Computed values

CdAl4Sb3AsSe (space group Pm) by HSE06 -> m_e* 0.15 mₑ
AgNCO (space group P2_1/m) by GAM -> m_e* 1.46 mₑ
Ca2CdAsSb (space group Cmc21) by r²SCAN -> m_e* 0.16 mₑ
Li2SiSe3 (space group Cmc2_1) by PBEsol -> m_e* 0.53 mₑ
InGa3S4 (space group Cm) by rev-vdW-DF2 -> m_e* 0.17 mₑ
InCrS3 (space group Cmc2_1) by r²SCAN -> m_e* 1.09 mₑ
AlGa3Sb2As2 (space group Amm2) by r²SCAN -> m_e* 0.05 mₑ
Zn4SiGe3O12 (space group R3) by r²SCAN -> m_e* 0.28 mₑ
AcCN2F (space group P21/m) by r²SCAN -> m_e* 0.92 mₑ
Ba2PbNb2O8 (space group R-3m) by r²SCAN -> m_e* 0.85 mₑ
tellurium(VI) oxide (space group C2/m) by rVV10 -> m_e* 0.40 mₑ
Cs3Au2I (space group C2/c) by r²SCAN -> m_e* 0.84 mₑ
Ba2ZnBiSb (space group Cmc2_1) by r²SCAN (remark: doubtful: the gap is so narrow that the bands may be inverted) -> m_e* 0.13 mₑ
YScAl2N4 (space group R3m) by HISS -> m_e* 0.37 mₑ
ScSbSeTe2 (space group C2/m), sheet, 1 layer by r²SCAN+D3(BJ) -> m_e* 0.43 mₑ
SrCaPd2O6 (space group Amm2) by r²SCAN -> m_e* 1.17 mₑ
NiVO4 (space group C2/c) by r²SCAN+rVV10 -> m_e* 2.40 mₑ
Ba2Sr2SeTe3 (space group Cmmm) by LDA (remark: doubtful) -> m_e* 0.37 mₑ
Ca2MgPAs (space group Cmc2_1) by GLLB-SC -> m_e* 0.40 mₑ
ZrOTe (space group P4/nmm), 2D form, 2-layer slab by mTASK -> m_e* 0.99 mₑ
SrNiTeO6 (space group P312) by LDA+U+SOC -> m_e* 2.14 mₑ
InAlS3 (space group Cmc21) by rVV10 -> m_e* 0.24 mₑ
Ba4SbTe2Br (space group I4/mmm) by r²SCAN (remark: doubtful) -> m_e* 0.38 mₑ
LiCu3Cl4 (space group I-42m) by GFN1-xTB (tight binding) -> m_e* 0.82 mₑ